DFT results

optB86b-vdW predicts that Y$_{4}$As$_{3}$Bi in No. 65 (using the Y$_{4}$Sb$_{3}$Bi cell parameters) has an electronic DOS in a window of about ±0.2 eV centered on the Fermi energy of 0.114 states/eV per atom.
vdW-DF2 gives ZrHfN$_{2}$ in No. 187 (initial space group P3m1) an electronic DOS in a window of about ±0.2 eV centered on the Fermi energy of 0.270 states/eV per atom.
HISS predicts that Mg$_{5}$FeY$_{3}$ in No. 189 (using the Y$_{3}$FeIn$_{5}$ cell parameters) has an electronic DOS in a window of about ±0.2 eV centered on the Fermi energy of 0.687 states/eV per atom, a spin polarization P close to the Fermi level of -6.09 % and a highest spin moment of any atom of 3.050 μ_B.
WC predicts that Ag$_{3}$Pt in No. 221 has an electronic DOS in a window of about ±0.2 eV centered on the Fermi energy of 0.343 states/eV per atom and an average v$_{F}$ of 8.400 10⁵ m/s.
PBEsol+D3 gives ZnAu$_{2}$Mg$_{3}$ in No. 65 (ε_[010] = -3%, uniaxial) (remark: doubtful: the k-mesh, or the interpolation on it, may be too coarse) an electronic DOS in a window of about ±0.2 eV centered on the Fermi energy of 0.266 states/eV per atom.
DFT-PBEsol predicts that AlGaRh$_{2}$Hf$_{2}$ in No. 187 (using the Ti$_{2}$Rh$_{2}$GaAl cell parameters) has an electronic DOS in a window of about ±0.2 eV centered on the Fermi energy of 0.466 states/eV per atom.
AM05 gives ZrTaCN in No. 166 (using the TaNbCN cell parameters) an electronic DOS in a window of about ±0.2 eV centered on the Fermi energy of 0.269 states/eV per atom.
DFT (r2SCAN) predicts that MnB$_{4}$ (manganese tetraboride) in No. 58 (ε_[100] = +2.25%, uniaxial) has an electronic DOS in a window of about ±0.2 eV centered on the Fermi energy of 0.122 states/eV per atom, a spin polarization P close to the Fermi level of -19.01 %, a highest spin moment of any atom of 0.706 μ_B, a total energy per atom referenced to zero strain of 5.623 meV/atom and a σ (uniaxial, tension positive) of 11.19 GPa.